Compound, Space group, System, Method, Remark, Result, measured
O₄Sn₃(100), Pbam, slab thickness = 14.6 Å, vdW-DF-C09, -, calculated band gap 1.0 eV, bulk O4Sn3 (phase not stated): optical gap 2.73 eV (microwave-hydrothermal flower-like microspheres)
ordered Ta₀.₂₅Nb₀.₇₅Co₂, Imm2, -, DFT (PBEsol), -, volume 12 Å³/atom, -
Nb₂PdS₆, C2/m, "neutral native palladium interstitial, 27-atom host supercell", r²SCAN+rVV10, -, density of states within about 0.4 eV of the Fermi level 0.234 states/eV per atom, -
Al₄As₂CdPSbSe, Pm, -, DFT (PBEsol), -, volume 24 Å³/atom, -
Ca₃O₁₂Sn₄Sr, Pm, "neutral oxygen monovacancy (site 3 of 8), 40-atom host supercell", hybrid DFT (HSE06), -, largest shift of a host atom 0.144 Å, -
Al₂CoHf, P4/mmm, -, r²SCAN+rVV10, -, density of states within about 0.4 eV of the Fermi level 0.508 states/eV per atom; spin polarisation near the Fermi level -14.44 %; largest spin moment on one atom 0.855 μB, -
CrHO₂, Cc, "neutral hydrogen monovacancy, relative to the pure elements, supercell of 32 atoms", DFT (r2SCAN), -, formation energy 1.6 eV, -
Cs₄HITe, I4mm, -, DFT (PBEsol), -, formation energy -1.0 eV/atom, -
CoCuSn₄, P4/mmm, "copper-site iron, 1 in every 4 substituted", PET-OMat-S (machine-learned potential), -, substitution energy 0.3 eV, -
Cd2HgO3, R-3m, -, DFT (PBEsol), -, elastic constant C33 251.4 GPa; elastic constant C44 1.03 GPa; Poisson's ratio (Hill average) 0.446, -
Br₄CaRb₂(001), C2/m, slab thickness = 8.1 Å, HLE17, -, electron affinity 1.9 eV, -
Co₄InSe₈, F-43m, "neutral cobalt monovacancy, 26-atom host supercell", DFT (r2SCAN), -, mean outward shift of the defect site's first shell of neighbours 0.143 Å; largest shift of a host atom 0.293 Å, -
Nb₂TaW₃(110), P4/mmm, slab thickness = 4.5 Å, hybrid DFT (HSE06), doubtful: it includes the strain energy of another functional's geometry, surface energy 3.1 J/m2, -
Cu₃Sn(11-20), P6₃/mmc, slab thickness = 5.5 Å, PET-OMat-S (machine-learned potential), -, surface energy 0.9 J/m2, -
Ti2CuAl3, P63/mmc, -, DFT (r2SCAN), doubtful, elastic constant C44 88.62 GPa; highest zone-centre vibration of the computed cell 525.2 cm⁻¹; Poisson's ratio (Hill average) 0.202; longitudinal speed of sound in a polycrystal 7.580 km/s; transverse speed of sound in a polycrystal 4.634 km/s; elastic Debye temperature 616.4 K, -
LaPdSn(10-10), P-62m, slab thickness = 6.6 Å, hybrid DFT (HSE06), -, work function 2.7 eV, -
CuGeHf₂, P2₁/m, -, DFT (PBEsol), -, density of states within about 0.2 eV of the Fermi level 0.782 states/eV per atom, -
AgAu₄Pt(010), Cmc2₁, slab thickness = 14.8 Å, PET-OMAD-S (machine-learned potential), -, surface energy 1.1 J/m2, -
Pb₈SSe₃Te₄, Pm, -, DFT (r2SCAN), -, volume 32 Å³/atom, -
SbSeZr, C2/m, "antimony-site germanium, 1 in every 10 substituted", v2-sregTM, -, density of states within about 0.4 eV of the Fermi level 0.237 states/eV per atom, -
Ni₂Pd₃(001), C2/c, slab thickness = 8.6 Å, DFT (PBEsol), -, density of states within about 0.2 eV of the Fermi level 1.642 states/eV per atom; spin polarisation near the Fermi level -76.86 %; largest spin moment on one atom 0.911 μB, -
CHfSiZr(110), P4/mmm, slab thickness = 5.0 Å, hybrid DFT (HSE06), doubtful: it includes the strain energy of another functional's geometry, surface energy 1.0 J/m2, -
ordered Hf₀.₂₅Zr₀.₇₅O₂, Cm, "neutral zirconium monovacancy (site 1 of 3), 36-atom host supercell", GAM, -, calculated widest gap near the Fermi level 2.728 eV; calculated gap between filled and empty levels 0.000 eV, -
NbO₈TiW₂, Cmmm, -, SevenNet-0 (machine-learned potential), doubtful: it relaxed to a cell whose proportions differ from the given one's by over 8%, lowest optical phonon at the zone centre (negative if imaginary) -106.7 cm⁻¹, -
SbSc₅Sn₂, I4/mcm, "neutral scandium monovacancy (14-fold site), relative to the pure elements, supercell of 32 atoms", DFT (PBEsol), -, formation energy 1.7 eV, -
Co₃Ta₂, Fdd2, -, DFT (PBEsol), -, volume 13 Å³/atom, -
Ge₂Ta, P6₂22, -, hybrid DFT (HSE06), -, density of states within about 0.4 eV of the Fermi level 0.263 states/eV per atom, -
AlAs₂B₃P₂, P3m1, "neutral arsenic monovacancy (4-fold site), relative to the pure elements, supercell of 32 atoms", PBEsol+D3(BJ), doubtful: it includes the strain energy of another functional's geometry, formation energy 0.3 eV, -
Nb₂S₈SnTi, -, "neutral sulfur monovacancy (site 7 of 8) in a sheet, relative to the pure elements, supercell of 36 atoms", hybrid DFT (HSE06), doubtful: it includes the strain energy of another functional's geometry, formation energy 1.2 eV, -
AlGaInP₃, Cmc2₁, -, DFT (PBEsol), without LO-TO splitting, highest zone-center phonon frequency 430 cm-1, -
La₄Se₅Y(001), I4/m, slab thickness = 6.0 Å, HSE12s, -, calculated band gap 0.0 eV, -
AlAu₂Ti(110), Fm-3m, slab thickness = 4.5 Å, EAM (force field), -, surface energy 1.0 J/m2, -